compound; space group; system; method; remark; E_f [eV]
MgCrGaS4; Imma; neutral Mg vacancy, 28-atom cell, from the pure elements; DFT (LDA); doubtful: it includes the strain energy of another functional's geometry; 4.14
IrCu₂Al₉; P4/mmm; neutral antisite aluminum on the copper sublattice, 48-atom host supercell, chemical potentials taken from the elemental phases; r2SCAN-L; doubtful: it includes the strain energy of another functional's geometry; 0.17
Ta₃V₄Sn; P4/mmm; neutral antisite tin on the vanadium sublattice, 32-atom host supercell, chemical potentials taken from the elemental phases; PET-OMAD-S (machine-learned potential); -; 1.02
InAl₄P₄Sb; R3m; neutral antisite indium on the aluminum sublattice (site 4 of 4), 40-atom host supercell, chemical potentials taken from the elemental phases; SevenNet-l3i5 (machine-learned potential); -; 0.69
magnesium silicide; P-62m; neutral antisite magnesium on the silicon sublattice (site 1 of 2), Mg-rich limit, 54-atom supercell; DFT-HSE06; doubtful: it includes the strain energy of another functional's geometry; 2.01
Ag3VSe4; P-43m; neutral V vacancy, 32-atom cell, from the pure elements; DFT-r2SCAN; -; 5.97
Y2Pt5Cu5; Pmmm; neutral Pt vacancy (next to 4 Cu, 5 Pt and 3 Y), 24-atom cell, from the pure elements; DFT-HSE06; doubtful: it includes the strain energy of another functional's geometry; 1.70
Cu₂HfSSe₂; P-1; neutral missing selenium atom (4-fold site), 24-atom host supercell, chemical potentials taken from the elemental phases; DFT-r2SCAN; -; 3.08
RbAu₃Si; R3; neutral antisite gold on the silicon sublattice, 35-atom host supercell, chemical potentials taken from the elemental phases; PET-MAD-S 1.6+D3(BJ) (machine-learned potential); -; 0.93
Ba3Ti2PbO9; Amm2; neutral O interstitial, 30-atom cell, from the pure elements; SevenNet-0+D3(BJ) (machine-learned potential); -; 2.49
In₂Ga₄As₅Sb; Pm; neutral antisite arsenic on the gallium sublattice (site 2 of 4), 24-atom host supercell, chemical potentials taken from the elemental phases; vdW-DF-cx; doubtful: it includes the strain energy of another functional's geometry; 1.89
Zr₂MoSi₂; P4/mbm; neutral missing silicon atom, 30-atom host supercell, chemical potentials taken from the elemental phases; DFT-r2SCAN; -; 3.60